First-principles data

TiNiLi2O4 (P2/m) was studied in r2SCAN+U, where its m_e*[010] equals 0.79 m_0 and its m_e* along [101] equals 3.2 m_0.
Within r2SCAN, PtFe8Ta3 (R3m) is found to have an average Bader volume of Ta of 14.5 Å^3, an average Bader volume of Fe of 11.9 Å^3 and an average Bader volume of Pt of 19.6 Å^3.
Within r2SCAN+rVV10, PaKTe2 (R-3m) is found to have a total DOS at the Fermi energy calculated with SOC of 0.49 per eV per atom.
Within r2SCAN, TlGeTaS5 (P-1) is found to have a minimum Ge–S interatomic distance of 2.19 Å, a minimum Ta–S interatomic distance of 2.31 Å and a minimum Tl–S interatomic distance of 3.15 Å.
Within r2SCAN+rVV10 shifted to the HSE06 gap, TbLa2K3Se6 (C2/m) is found to have a refractive index n (λ → ∞) of 2.26, a high-frequency dielectric constant of 5.09, a n(589 nm) of 2.40, a Δn (long-wavelength limit) of 0.129, a birefringence value (Δn) at λ = 589 nm of 0.173 and an Abbe number of 11.
Within r2SCAN+U, FeP3O9 (P-1) is found to have a Fe 3d orbital occupancy per atom of 5.6, an occupied Fe 3d band centre relative to the VBM of -6.25 eV, a P 3p orbital occupancy per atom of 1.1, an occupied P 3p band centre relative to the VBM of -6.23 eV, an O 2p orbital occupancy per atom of 5.0 and an occupied O 2p band centre relative to the VBM of -3.56 eV.
GaMn4SiC2 (P-6m2) was studied in r2SCAN, where its resistivity–mean free path product along the worst axis equals 29.5 ×10⁻¹⁶ Ω m².
C17H14ClFN2O (P-1) was studied in r2SCAN+rVV10, where its m_h* (11° from c*) equals 5.8 m_0.